Calculated properties

PBE gives the point defect Hᵢ⁰ in ordered Ge₁.₅Si₁.₅N₄ (space group Imm2, no. 44) (calculated in a cell of 28 atoms) a maximum host-atom displacement of 0.152 Å.
PBE gives the point defect Hgᵢ⁰ in Hg (space group P6/mmm, no. 191) (calculated in a cell of 27 atoms) a maximum host-atom displacement of 0.609 Å.
PBE gives the point defect Cuᵢ⁰ in NaCl (calculated in a cell of 32 atoms) a maximum host-atom displacement of 0.313 Å.
PBE predicts that the point defect Cᵢ⁰ in ScTaC₂ (space group R-3m, no. 166) (calculated in a cell of 28 atoms) has a maximum host-atom displacement of 0.443 Å.